CsKCa2As2 [P4mm] | PET-OMAD-S+D3(BJ) (machine-learned potential) | elastic constant C44 4.98 GPa | polycrystalline Poisson's ratio ν (Hill average) 0.322 | longitudinal wave speed c_L in a polycrystal 3.331 km/s | transverse elastic wave velocity in the polycrystal 1.707 km/s | θ_D^el 178.9 K
LiInSb [P-3m1] | PET-OMat-S (machine-learned potential) | elastic constant C44 14.78 GPa | polycrystalline Poisson's ratio ν (Hill average) 0.269 | longitudinal wave speed c_L in a polycrystal 3.312 km/s | transverse elastic wave velocity in the polycrystal 1.862 km/s | θ_D^el 201.4 K
K2CdGeS4 [I-4] | DFT (LDA) | elastic constant C44 12.41 GPa
MgPtPdSn [F-43m] | DFT-PBEsol | elastic constant C44 70.16 GPa | directionally averaged bare plasma frequency 7.154 eV | direction-averaged ρλ 9.199 10⁻¹⁶ Ω m² | polycrystalline Poisson's ratio ν (Hill average) 0.390